DFT results

r2SCAN gives (O2)_i in amorphous In–Ga–Zn–O (In:Ga:Zn = 5:1:3) (void-adjacent site where it sits as triplet O2 in charge state 0, one O not bonded to any metal, the other bonded to In at 2.59 Å) (remark: a learned potential made the glass; not checked against measurements, and a related check on crystals missed; one site in one model) a (0/1-) CTL below the CBM of 0.23 eV.
HSE06 ΔSCF on r²SCAN geometries predicts that an O atom (neighbours Ga at 1.77 Å (which has 4 O), Zn at 1.96 Å (4 O), Zn at 1.99 Å (4 O); 3.01 Å from the defect) at an O vacancy holding one H (charge -1; as H on metal; the missing O was bonded to 2 Ga and 1 Zn; nearest metals Ga at 1.8 Å, Zn at 2.0 Å, Ga at 2.8 Å, Zn at 3.1 Å and Zn at 3.6 Å) in reduced-density amorphous InGaZnO4 (ρ = 5.24 g cm⁻³) (remark: not checked against measurements; a learned potential made the glass; it may ionize in a larger cell; metals trap two of the electrons, and in HSE06 such forms are almost never as stable as charge +1; without the cell's charged background, about 0.2 eV higher per unit of positive charge) has a ΔBE(O 1s) relative to the O mean in the defect-free film of -0.04 eV.